Calculated properties

AM05 predicts that Rb₂AuAs [Cmcm] has a ΔHf of -0.4 eV/atom.
r2SCAN+rVV10 predicts that BaCaNi [P21/m] has a ΔHf of 0.0 eV/atom.